Computed values

Task: estimate the MACE-MPA-0 (machine-learned potential) result for SrSnN2 (space group P4/nmm) (remark: doubtful: the cell is unstable against strain in DFT).
Answer: elastic constant C11 105.9 GPa, elastic constant C12 114.8 GPa, elastic constant C13 50.54 GPa, elastic constant C33 130.1 GPa and elastic constant C44 30.25 GPa

Q: What does MACE-MPA-0 (machine-learned potential) give for AuLi7O4 (space group R-3m)?
A: The elastic constant C11 is 77.10 GPa, the elastic constant C12 is 40.49 GPa, the elastic constant C13 is 20.92 GPa, the elastic constant C33 is 84.02 GPa and the elastic constant C44 is 7.12 GPa.

Task: estimate the SevenNet-0 (machine-learned potential) result for PbSi5C4Ge2 (space group P3m1).
Answer: elastic constant C11 122.0 GPa, elastic constant C12 50.96 GPa, elastic constant C13 53.47 GPa, elastic constant C33 62.65 GPa and elastic constant C44 -50.10 GPa

Q: What does MACE-MPA-0 (machine-learned potential) give for LiSbSe2 (space group P3m1)?
A: The elastic constant C11 is 34.42 GPa, the elastic constant C12 is 39.74 GPa, the elastic constant C13 is 14.57 GPa, the elastic constant C33 is 32.83 GPa and the elastic constant C44 is 6.81 GPa.

Task: estimate the SevenNet-0 (machine-learned potential) result for PdSi2 (space group I4/mcm).
Answer: elastic constant C11 178.4 GPa, elastic constant C12 172.6 GPa, elastic constant C13 67.44 GPa, elastic constant C33 141.6 GPa and elastic constant C44 -2.83 GPa

Q: What does PBE+D3(BJ) give for ClHgNZn (space group P3m1) (remark: doubtful: the cell is unstable against strain in DFT)?
A: The elastic constant C11 is -3.84 GPa, the elastic constant C12 is 151.5 GPa, the elastic constant C13 is 11.04 GPa, the elastic constant C33 is 39.14 GPa and the elastic constant C44 is -0.67 GPa.

Task: estimate the PET-OMat-S (machine-learned potential) result for ScTaV4 (space group F-43m).
Answer: elastic constant C11 25.14 GPa, elastic constant C12 174.2 GPa and elastic constant C44 2.01 GPa

Q: What does DFT (LDA) give for BiPS4 (space group I-4) (on the lattice of InPS4)?
A: The elastic constant C11 is 56.12 GPa, the elastic constant C12 is 40.70 GPa, the elastic constant C13 is 39.63 GPa and the elastic constant C33 is 32.98 GPa.

Q: What does SevenNet-0 (machine-learned potential) give for Co2TaTi (space group P4/mmm)?
A: The elastic constant C11 is 152.2 GPa, the elastic constant C12 is 171.3 GPa, the elastic constant C13 is 179.6 GPa, the elastic constant C33 is 260.2 GPa and the elastic constant C44 is 7.45 GPa.

Q: What does EAM (force field) give for CoCu (space group Pm-3m)?
A: The elastic constant C11 is 116.6 GPa, the elastic constant C12 is 131.9 GPa and the elastic constant C44 is 102.8 GPa.

Task: estimate the PET-MAD-S 1.6 (machine-learned potential) result for Br2NNa4P (space group P3m1).
Answer: elastic constant C11 28.72 GPa, elastic constant C12 31.73 GPa, elastic constant C13 13.16 GPa, elastic constant C33 44.58 GPa and elastic constant C44 11.58 GPa

Q: What does PET-OMat-S (machine-learned potential) give for PbMgS2 (space group P3m1)?
A: The elastic constant C11 is 51.89 GPa, the elastic constant C12 is 27.47 GPa, the elastic constant C13 is 28.44 GPa, the elastic constant C33 is 61.09 GPa and the elastic constant C44 is -9.30 GPa.

Q: What does DFT-PBEsol give for bismuth oxysulphide (Bi2O2S) (space group I4/mmm) (lattice fixed to that of Bi2O2Se)?
A: The elastic constant C11 is 149.4 GPa, the elastic constant C12 is 61.35 GPa, the elastic constant C13 is 31.51 GPa, the elastic constant C33 is 119.5 GPa and the elastic constant C44 is -12.17 GPa.

Task: estimate the PET-OMat-S (machine-learned potential) result for Au3PdSn (space group P3m1).
Answer: elastic constant C11 112.0 GPa, elastic constant C12 114.2 GPa, elastic constant C13 82.06 GPa, elastic constant C33 150.7 GPa and elastic constant C44 -3.07 GPa

Q: What does rev-vdW-DF2 give for LiSbO2 (space group P4mm) (remark: doubtful: the cell is unstable against strain in DFT)?
A: The elastic constant C11 is 96.10 GPa, the elastic constant C12 is 111.0 GPa, the elastic constant C13 is 19.11 GPa, the elastic constant C33 is 14.64 GPa and the elastic constant C44 is 6.44 GPa.

Task: estimate the PET-OMAD-S (machine-learned potential) result for Ag2CuLiSe2 (space group P-6m2).
Answer: elastic constant C11 86.94 GPa, elastic constant C12 90.69 GPa, elastic constant C13 65.90 GPa, elastic constant C33 70.27 GPa and elastic constant C44 -0.59 GPa